O2 adsorbed on bare α-quartz SiO2(0001), closed by siloxane bridges, coverage 0.70 per nm², intact by r2SCAN+rVV10 (remark: not checked against measurements) → E$_{ad}$ (negative values indicate attraction to the surface) -0.12 eV
HfF$_4$ on O-precovered Ru(0001) (quarter monolayer, hcp hollows, 2×2 periodicity), molecular adsorption, coverage 0.99 nm⁻² by vdW-DF2 (remark: not checked against measurements) → E$_{ad}$ (negative values indicate attraction to the surface) -1.05 eV
EtOH adsorbed on bare anatase TiO2(101), molecular adsorption, coverage 0.86 nm⁻² by HSE06-D3//r2SCAN+rVV10 → E$_{ad}$ (negative values indicate attraction to the surface) -1.18 eV
SF6 adsorbed on bare monoclinic HfO2(-111), coverage 0.76 per nm², intact by RPBE-D3//r2SCAN+rVV10 (remark: not checked against measurements) → E$_{ad}$ (negative values indicate attraction to the surface) -0.21 eV
PH$_3$ on clean Si(100)-p(2×2) with buckled dimers, molecular adsorption, coverage 0.85 nm⁻² by r2SCAN+rVV10 (remark: this method missed its lab check) → E$_{ad}$ (negative values indicate attraction to the surface) -1.29 eV
NH3 adsorbed on bare In0.5Ga0.5As(110), coverage 0.69 per nm², intact by RPA+rSE@PBEsol//r2SCAN+rVV10 (remark: this method missed its lab check; the alloy is an ordered stand-in) → E$_{ad}$ (negative values indicate attraction to the surface) -1.22 eV
HfCp(NMe2)3 adsorbed on bare W(110), molecular adsorption, coverage 0.88 nm⁻² by rev-vdW-DF2 (remark: the same calculation in r2SCAN+rVV10 missed its lab check) → E$_{ad}$ (negative values indicate attraction to the surface) -3.05 eV
Hf(MeCp)2Me(OMe) adsorbed on β-Si3N4(0001) with 6.0 F and 6.0 NH per nm², molecular adsorption, coverage 0.67 nm⁻² by ωB97M-V//r2SCAN+rVV10 (remark: not checked against measurements) → E$_{ad}$ (negative values indicate attraction to the surface) -0.85 eV
CCl$_4$ on hydroxylated α-Al$_2$O$_3$(0001) with 15.3 bridging OH per nm², molecular adsorption, coverage 0.73 nm⁻² by ωB97M-V//r2SCAN+rVV10 (remark: not checked against measurements) → E$_{ad}$ (negative values indicate attraction to the surface) -0.46 eV
SiH$_4$ on unpassivated C54-TiSi$_2$(001), molecular adsorption, coverage 0.64 nm⁻² by rev-vdW-DF2 (remark: not checked against measurements; the thin slab distorts; the surface is metastable, as it has a lower form) → E$_{ad}$ (negative values indicate attraction to the surface) -0.95 eV
OH adsorbed on bare Rh(111), coverage 1.01 per nm², intact by r2SCAN+rVV10 (remark: this method missed its lab check) → E$_{ad}$ (negative values indicate attraction to the surface) -3.10 eV
SiHCl3 adsorbed on bare β-Ga2O3(010), coverage 0.73 per nm², intact by ωB97M-V//r2SCAN+rVV10 (remark: not checked against measurements; the surface is metastable, as it has a lower form; at best metastable, as a reacted form is lower in r2SCAN+rVV10) → E$_{ad}$ (negative values indicate attraction to the surface) -2.03 eV
MoH2Cp2 adsorbed on Mo(110) by rev-vdW-DF2 (remark: this method missed its lab check; some starts fell apart, so it may be short-lived) → adsorption energy, with more negative values meaning stronger binding -2.98 eV, reaction energy of formation from solid molybdenum, gaseous CH$_4$ and gaseous H$_2$ 8.81 eV
EtSH adsorbed on Ge(100)-(2×1), with one OH and one H on each dimer, and every OH on the same side of the row, molecular adsorption, coverage 0.78 nm⁻² by rev-vdW-DF2//r2SCAN+rVV10 (remark: not checked against measurements) → E$_{ad}$ (negative values indicate attraction to the surface) -0.59 eV
CH3CHCHCCH adsorbed on Al/Ir-terminated IrAl(110) by optB88-vdW//rev-vdW-DF2 (remark: the same calculation in rev-vdW-DF2 missed its lab check) → adsorption energy, with more negative values meaning stronger binding -2.61 eV, formation energy referenced to gas-phase CH$_4$ and H$_2$ 4.63 eV
SiH$_3$Cl(ads) on Si-terminated t-MoSi$_2$(112) (F precoverage = 14.5 nm⁻²), slab area 1.24 × 10⁻¹⁴ cm² per cell by RPBE//rev-vdW-DF2 (remark: the same calculation in rev-vdW-DF2 missed its lab check on clean surfaces; the surface itself rearranges; the layer has a lower arrangement that the search missed; may include a further rebuilding of the surface) → adsorption energy, with more negative values meaning stronger binding 0.32 eV, change in E$_{ads}$ with respect to the pristine surface (positive = less strongly bound) 0.18 eV
HNMe2 adsorbed on bare NiAl(110), molecular adsorption, coverage 1.08 nm⁻² by vdW-DF2 (remark: the same calculation in r2SCAN+rVV10 missed its lab check) → E$_{ad}$ (negative values indicate attraction to the surface) -0.83 eV
PH$_3$ on the bare aluminum (111) surface, molecular adsorption, coverage 0.91 nm⁻² by vdW-DF2 (remark: the same calculation in r2SCAN+rVV10 missed its lab check) → E$_{ad}$ (negative values indicate attraction to the surface) -0.20 eV
atomic N adsorbed on bare NiSi(010), in the setting Pnma, whose b is the shortest axis, adsorbate density 0.89 nm^-2 by r2SCAN+rVV10 (remark: not checked against measurements; the thin slab distorts; the surface is metastable, as it has a lower form) → E$_{ad}$ (negative values indicate attraction to the surface) -5.95 eV, energy of adsorption from half an isolated N$_2$ molecule -1.16 eV
HfI$_4$(ads) on TiN(111) with oxygen termination (1 ML, next nitrogen sites) and an H:O ratio of 1:3 in the terminating layer, H being bound to O, molecular adsorption, coverage 1.08 nm⁻² by vdW-DF2 (remark: not checked against measurements; an idealized termination) → E$_{ad}$ (negative values indicate attraction to the surface) -0.89 eV
SiMeCl3 adsorbed on hydroxylated monoclinic ZrO2(-111), with 4.5 bridging OH per nm², molecular adsorption, coverage 0.75 nm⁻² by HSE06-D3//r2SCAN+rVV10 (remark: not checked against measurements; partly dissociated, with a bond stretched by over 18%; at best metastable, as a reacted form is lower in r2SCAN+rVV10; a bond of the surface opens) → E$_{ad}$ (negative values indicate attraction to the surface) -2.11 eV
MoF$_6$ on AlN(0001) with 75% of top Al sites capped by NH$_2$ and 25% by NH$_3$, molecular adsorption, coverage 1.00 nm⁻² by r2SCAN+rVV10 (remark: not checked against measurements; the gap nearly closes, so it's sensitive to the cell and method; the slab has an unscreened polarization field) → E$_{ad}$ (negative values indicate attraction to the surface) -0.55 eV